DFT results

[r²SCAN] Si(100)-(2×1):H surface (one H per dimer atom) after substitution of F for H at 0.8 sites/nm², recoil ejection of SiF from the surface, whole SiF group kicked along the outward surface normal, 3 Si–Si bonds to the surface, group's Si atom 1.51 Å below the topmost atom, 1.18 nm² cell, 0 K (remark: Bader's method divides the host's own bonds unreliably): Bader charge on the kicked Si atom before the kick = 0.77 e, pre-recoil average Bader net charge of the silicon atoms bonded to it = 0.19 e
[r²SCAN] Si0.5Ge0.5(100)-(2×1), with one H on each dimer atom, then modified (H replaced by F: 4.9 per nm²), recoil ejection of SiF3 from the surface, kick along the outward normal to the group SiF3 as a whole, which has 1 Si-Ge bond to the surface and whose Si lies 0.89 Å below the highest atom, 1.22 nm² cell at 0 K (remark: Bader's method divides the host's own bonds unreliably): Bader charge on the kicked Si atom before the kick = 2.49 e, pre-recoil average Bader net charge of the germanium atoms bonded to it = -0.28 e